Computed values

With PET-MAD (a learned potential), we obtain for Si hopping along C(for Si²⁺)-O-Si⁴⁺ at a Si(110)/SiO2 interface, model D (across 18: Si-O-Si 140°) an energy of formation relative to the atom in the silicon crystal of 0.885 eV and a net energy change on hopping of 2.79 eV.